First-principles data

With HSE06, we obtain for a vacant oxygen site complexed with calcium on the gallium site in β-gallium(III) oxide (charge +2, spin 1/2, on the Ga site with 4 O at a mean 1.84 Å and the O site with 3 Ga at a mean 1.91 Å, about C1 symmetry, nucleus: Ga with 4 O at 1.82 to 1.85 Å, 3.33 Å from the atom with the most spin) (remark: the isotropic part lacks core polarization) an isotropic ⁶⁹Ga hyperfine coupling a of -14.0 MHz and an axial ⁶⁹Ga hyperfine coupling b (A∥ = a + 2b) of 0.47 MHz.